DFT results

## Ta2N in P-31m, #162, In diffusion via vacancies, Ta sublattice, paired with V_Ta, rich limits at the elemental references or the onset of spontaneous vacancy formation, other compounds not considered
RPBE on r2SCAN geometries results
remark: the same calculation in r2SCAN missed its lab check; diffusion in real samples may be far faster
activation energy of diffusion with equilibrium vacancies, Ta-rich: 5.58 eV
activation energy of diffusion with equilibrium vacancies, N-rich: 4.40 eV

## Ti2AlN in P63/mmc, #194, Ir diffusion via vacancies, on the Al sublattice, in a pair with one Al vacancy
PBEsol on r2SCAN geometries results
remark: the same calculation in r2SCAN missed its lab check; diffusion in real samples may be far faster
Q with thermal equilibrium vacancies (relative to bulk Al): 4.06 eV

## ScAl in Pm-3m, #221, Nb diffusion via vacancies, Al sublattice, paired with V_Al, rich limits at the elemental references or the onset of spontaneous vacancy formation, other compounds not considered
r2SCAN results
remark: this method missed its lab check; the whole cell distorts, so it may depend on the cell's size; an upper bound; diffusion in real samples may be far faster
activation energy of diffusion with equilibrium vacancies, Sc-rich: 3.53 eV
activation energy of diffusion with equilibrium vacancies, Al-rich: 4.52 eV

## W in Pm-3n, #223, Bi diffusion via vacancies, on the W sublattice, in a pair with one W vacancy
RPBE on r2SCAN geometries results
remark: the same calculation in r2SCAN missed its lab check on differences between solutes
activation energy of diffusion with equilibrium vacancies: 5.46 eV
diffusion activation energy at constant vacancy concentration: 1.99 eV

## Ru2Al3 in I4/mmm, Os migration by the vacancy mechanism, on Ru's site, paired with a vacancy of Ru, rich limits set by the pure elements or spontaneous vacancies, ignoring other compounds
optB86b-vdW on r2SCAN geometries results
remark: the same calculation in r2SCAN missed its lab check; an upper bound; diffusion in real samples may be far faster
activation energy of diffusion with equilibrium vacancies, Ru-rich: 5.32 eV
activation energy of diffusion with equilibrium vacancies, Al-rich: 3.65 eV

## CoSi2 in Fm-3m, #225, Pt diffusion via vacancies, initial Pt substitution on the Si sublattice with an Si vacancy, most stable pair places Pt on a Co site, chemical-potential bounds set by the pure elements or zero vacancy formation energy, no other compounds considered
PBEsol on r2SCAN geometries results
remark: the same calculation in r2SCAN missed its lab check; a structure wasn't relaxed in its final electronic state; an upper bound; diffusion in real samples may be far faster
activation energy of diffusion with equilibrium vacancies, Co-rich: 2.68 eV
activation energy of diffusion with equilibrium vacancies, Si-rich: 3.55 eV

## TiSi2 in Cmcm, #63, Fe diffusion via vacancies, on the Ti site, paired with a V_Ti, axes a < c < b, rich limits from the pure elements or spontaneous vacancy formation, competing phases ignored
PBEsol on r2SCAN geometries results
remark: the same calculation in r2SCAN missed its lab check; an upper bound; diffusion in real samples may be far faster
activation energy of diffusion with equilibrium vacancies, Ti-rich: 6.88 eV
activation energy of diffusion with equilibrium vacancies, Si-rich: 4.86 eV

## WSi2 in I4/mmm, #139, Re diffusion via vacancies, W sublattice, paired with V_W, rich limits at the elemental references or the onset of spontaneous vacancy formation, other compounds not considered
r2SCAN results
remark: this method missed its lab check; may not be converged with the cell's size; a structure wasn't relaxed in its final electronic state; an upper bound; diffusion in real samples may be far faster
activation energy of diffusion with equilibrium vacancies, W-rich: 10.24 eV
activation energy of diffusion with equilibrium vacancies, Si-rich: 9.31 eV

## OsAl in Pm-3m, #221, Re diffusion via vacancies, initial Re substitution on the Os sublattice with an Os vacancy, most stable pair places Re on an Al site, chemical-potential bounds set by the pure elements or zero vacancy formation energy, no other compounds considered
optB86b-vdW on r2SCAN geometries results
remark: the same calculation in r2SCAN missed its lab check; an upper bound; diffusion in real samples may be far faster
activation energy of diffusion with equilibrium vacancies, Os-rich: 4.07 eV
activation energy of diffusion with equilibrium vacancies, Al-rich: 3.34 eV

## Ti2AlC in P63/mmc, #194, Ir diffusion via vacancies, on the Al sublattice, in a pair with one Al vacancy
r2SCAN results
remark: this method missed its lab check; diffusion in real samples may be far faster
Q with thermal equilibrium vacancies (relative to bulk Al): 3.66 eV

## Ta in Im-3m, #229, Hf diffusion via vacancies, on the Ta sublattice, in a pair with one Ta vacancy
optB86b-vdW on r2SCAN geometries results
remark: the same calculation in r2SCAN missed its lab check on differences between solutes
activation energy of diffusion with equilibrium vacancies: 3.60 eV
diffusion activation energy at constant vacancy concentration: 0.41 eV

## RhSi in Pnma, #62, Li diffusion via vacancies, substitutional on the Si site, paired with a Si vacancy, b < a < c setting, chemical potentials limited by the elemental phases or spontaneous vacancy formation, competing compounds neglected
PBEsol on r2SCAN geometries results
remark: the same calculation in r2SCAN missed its lab check; diffusion in real samples may be far faster
activation energy of diffusion with equilibrium vacancies, Rh-rich: 2.10 eV
activation energy of diffusion with equilibrium vacancies, Si-rich: 3.87 eV